At the r²SCAN0 level, tetragonal ordered Cs₀.₆Na₀.₂Li₀.₂F [I4mm, #107] shows a computed electronic band gap of 8.90 eV.
According to HSE06, CsBrCl2 [Pa-3] has a computed electronic band gap of 4.01 eV.
At the HSE06 level, tetragonal CsLaW₂O₈ [P4/nnc, #126] shows a computed electronic band gap of 6.13 eV.
According to r²SCAN+rVV10, monoclinic Al₃RhO₆ [Cm, #8] has a computed electronic band gap of 2.18 eV.
According to HSE06, triclinic S₃O₄Cl₄ [P1, #1] has a computed electronic band gap of 3.59 eV.
At the r²SCAN level, orthorhombic RbCaBr₃ [Pnma, #62] shows a computed electronic band gap of 5.37 eV.
At the HSEsol level, CsPbBr3 [Cmcm] shows a computed electronic band gap of 3.41 eV.
According to GGA-PBE, MoNiAs2 [P21/m] has a computed electronic band gap of 0.00 eV.
At the r²SCAN level, hexagonal Na₄Au₃ [P6/mmm, #191] shows a computed electronic band gap of 0.00 eV.
According to HSE06, tetragonal LiBaTeF [P4/nmm, #129] has a computed electronic band gap of 3.37 eV.
According to HSEsol, rhombohedral AgBiSnSe₃ [R3m, #160] has a computed electronic band gap of 0.33 eV.
According to HSE06, orthorhombic K₃NbTe₂S₂ [Fmm2, #42] has a computed electronic band gap of 2.04 eV.
According to r²SCAN, monoclinic Sr₂La₂MoO₈ [C2/m, #12] has a computed electronic band gap of 2.77 eV.
At the HSE06 level, ZnRe2O8 [P-3m1] shows a computed electronic band gap of 5.58 eV.
According to HSE06, hexagonal SrZnSi [P6₃/mmc, #194] has a computed electronic band gap of 0.00 eV.
According to HSE06, orthorhombic Pb₅O₄S [Pmmn, #59] has a computed electronic band gap of 1.70 eV.